First-principles data

compound  case  functional  remark  energy of the products relative to the reactants [eV]  reaction energy for forming the product at the most favourable site found [eV]
bare Rh(111)  reaction NMe2* → NMe* + CH3* (ligand's decomposition on a metal; following HNMe2 → NMe2* + H), 0.99 nm² cell  rev-vdW-DF2//r²SCAN+rVV10  not checked against measurements; its electronic state is in doubt; r2SCAN+rVV10's magnetism here may be an artefact  -0.12  -0.35